First-principles data

With r²SCAN, we obtain for BaMg4Ge3 (P4/mmm) a calculated E_gap of 0.0 eV. With DD-r2SCANH, we obtain for rhombohedral Mg2STe (R3m, #160) a calculated E_gap of 3.0 eV. With GGA-PBEsol, we obtain for tetragonal YPt2NiB (P4/mmm, #123) a calculated E_gap of 0.0 eV. With r²SCAN, we obtain for orthorhombic Mg4ZnO5 (Immm, #71) (at 4 GPa) a calculated E_gap of 4.2 eV. Calculations on monoclinic PNO (Cc, #9) (biaxial ε_∥ = +1%, (001) plane) with r²SCAN yield a calculated E_gap of 5.8 eV. Calculations on trigonal Zr2S3Te (P3m1, #156) (biaxial ε_∥ = +0.5%, (0001) plane) with r2SCAN+rVV10 yield a calculated E_gap of 0.0 eV. Calculations on orthorhombic CuAuMg6Zn4 (Imm2, #44) with SOGGA yield a calculated E_gap of 0.0 eV. With HSE03, we obtain for W3MoAl2C2 (P3m1) (on the lattice of Nb3MoAl2C2) a calculated E_gap of 0.0 eV. With GGA-PBEsol, we obtain for orthorhombic nickel monogermanide (Pnma, #62) (biaxial ε_∥ = +0.8%, (010) plane) a calculated E_gap of 0.0 eV. Calculations on SrPdF6 (Fm-3m) (+2% biaxial strain in the (001) plane) with LDA yield a calculated E_gap of 2.1 eV. Calculations on AgNiP (P-6m2) with LDA yield a calculated E_gap of 0.0 eV. With LDA, we obtain for trigonal Hf2Zr2S3Se5 (P3m1, #156) (biaxial ε_∥ = +1.5%, (0001) plane) a calculated E_gap of 0.4 eV.